Simulation summary

Within a mean-field microkinetic model on rev-vdW-DF2 (worse than guessing on published processes), thermal ALD of Rh on Rh(111) from Rh(acac)(cod), then AlH3(N(CH3)3) (doses: 10 Pa for 2 s then 100 Pa for 10 s, with 5 s purges, acac: acetylacetonate, cod: 1,5-cyclooctadiene) (remark: this model missed its lab check; the model has no sink for the precursor's carbon, so any that stays limits growth; the cycles deposit an excess of the co-reactant's metal, with solid RhAl favoured; the co-reactant alone keeps depositing its own metal) is found to have a net Rh growth per cycle (100 °C) of 0.00 atoms/nm², a net Rh growth per cycle (200 °C) of 0.00 atoms/nm², a net Rh growth per cycle (300 °C) of 0.00 atoms/nm² and a net Rh growth per cycle (400 °C) of 0.00 atoms/nm².
thermal ALD of RhSi on Si-terminated MnP-type RhSi(011) (axes b < a < c) from RhCp(CO)2, then SiHCl3, then H2 (doses: 10 Pa for 2 s then 100 Pa for 10 s then 100 Pa for 10 s, with 5 s purges) was studied in a mean-field microkinetic model on RPBE//rev-vdW-DF2 (worse than guessing on published processes) (remark: this model missed its lab check; the model has no sink for the precursor's carbon, so any that stays limits growth; some by-products' volatility is assumed; self-limited growth, with solid C favoured), where its net Rh growth per cycle (400 °C) equals 0.19 atoms/nm² and its net Si growth per cycle (400 °C) equals 0.19 atoms/nm².